DFT-PBEsol run on PdTeSe (11-20) [P3m1], film 9.7 angstroms in thickness finished: E_vac − E_F = 4.63 eV
DFT-r2SCAN run on Pd, (10-10)-oriented film, approx. thickness 9 Å, Rh instead of the outermost Pd finished: E_vac − E_F = 5.30 eV
DFT-r2SCAN run on ReMo4S10 [Cm], atomically thin sheet, 1L finished: E_vac − E_F = 4.40 eV
DFT-PBE run on C54 TiGe2 (1 0 0), film 6.3 angstroms in thickness finished: E_vac − E_F = 4.00 eV
DFT-r2SCAN run on Pd6GeSi2 (10-10) [P-62m], film 17.0 angstroms in thickness finished: E_vac − E_F = 4.66 eV
DFT-PBEsol run on W2Ti (0001) [P-3m1], film 13.7 angstroms in thickness finished: E_vac − E_F = 4.10 eV
DFT-PBE run on WSiGe [Pmmn], (010) surface, 12.0 Å film finished: E_vac − E_F = 4.52 eV
DFT-PBE run on Nb2CO (10-10) [R-3m], film 4.6 angstroms in thickness finished: E_vac − E_F = 4.31 eV
DFT-PBE run on MoW2 (10-10) [P-3m1], film 3.9 angstroms in thickness finished: E_vac − E_F = 3.82 eV
DFT-PBEsol run on TiZrSiGe (0 1 0) [P21/m], film 3.7 angstroms in thickness finished: E_vac − E_F = 3.99 eV
DFT-r2SCAN run on NiFeB (1 1 0) [Fmmm], film 3.6 angstroms in thickness finished: E_vac − E_F = 4.45 eV
DFT (LDA) run on TiZrSi2 (0 1 0) [Pmc21], film 10.2 angstroms in thickness finished: E_vac − E_F = 3.98 eV